Simulation summary

Crystal & Symmetry & Theory & Remark & Enthalpy of mixing ΔH_mix from the P-3m1 end members Sr3TiAl2O9 and Ba3TiAl2O9 [meV/atom] \\
\hline
Al2TiSr2BaO9 & P-3m1 & MS2 & doubtful: it includes the strain energy of another functional's geometry & 7.231 \\